Calculated properties

Formula & Functional & Remark & Static dielectric constant & Electronic dielectric constant \\
\hline
a-GeS2 & r²SCAN on r²SCAN+rVV10 cells & a learned potential made the glass & 6.29 & 4.33 \\